Simulation summary

When SnPtS₂Se₂ in Pm (under an applied pressure of 8 GPa) is calculated with PET-OMat-S+D3(BJ) (machine-learned potential) (remark: without LO-TO splitting), the highest Γ-point phonon frequency is 344 cm-1. When HfSnO₄ in P3̄m1 ((0001) plane strained biaxially by +2%) is calculated with PBE+D3(BJ), the E(ε) − E(0) is 12.90 meV atom⁻¹ and the average in-plane normal stress (+ tensile, − compressive) is 7.521 GPa. We ran DFT-PBEsol on Cu2FeGeS4 in I-42m and found that its net magnetic moment μ is 0.48 Bohr magnetons per atom. When TaMoCo₆ in P6̄m2 ((0001) plane strained biaxially by -2.25%) is calculated with DFT-PBEsol, the electronic density of states near the Fermi level (within about 0.2 eV) is 0.949 states/eV per atom, the E(ε) − E(0) is 22.40 meV atom⁻¹ and the average in-plane normal stress (+ tensile, − compressive) is -14.77 GPa. When ordered Ge₀.₆₂₅Si₀.₃₇₅ in P3m1 (under an applied pressure of 1.5 GPa) is calculated with PBE0, the calculated E_gap is 1.55 eV. We ran PET-OMAD-S (machine-learned potential) on WGeSi in Cmcm (-0.8% uniaxial strain along [100]) and found that its E(ε) − E(0) is 1.141 meV atom⁻¹ and its σ_uniaxial (tensile > 0) is -3.254 GPa. In the lab, SrSnO3 (perovskite, Pnma) shows a density of 6.434 g/cm³ (from unit-cell volume). When cubic SrSnO3 in Pm-3m is calculated with DFT-r2SCAN, the length of lattice vector a is 4.067 angstrom, the volumetric mass density is 6.278 g/cm^3, the mean nearest-neighbour (NN) spacing is 2.202 angstrom, the distance from strontium to the closest atom in its first coordination shell is 2.876 angstrom and the distance from Sr to its farthest first-shell neighbor is 2.876 angstrom. When Li3ZnSn in R3m (+2.4% uniaxial strain along [0001]) is calculated with DFT-PBE, the strain averaged over the two transverse directions is -0.132 %. When WReS₂Te₂ in Pm is calculated with PBE+D3(BJ), the average Re-site bond length (3 nearest neighbors) is 2.372 angstrom. We ran DFT-PBE on ZrNb₃ in Cmmm ((001) plane strained biaxially by -2.4%) and found that its electronic density of states near the Fermi level (within about 0.2 eV) is 1.536 states/eV per atom and its average Fermi velocity is 3.588 10⁵ m/s. When Cd3SSe2 in P-3m1 is calculated with DFT (LDA), the formation energy from the elements is -0.49 eV atom⁻¹. We ran DFT-PBE on MgCu₄O₅ in I4̄m2 and found that its electronic density of states near the Fermi level (within about 0.2 eV) is 0.937 states/eV per atom.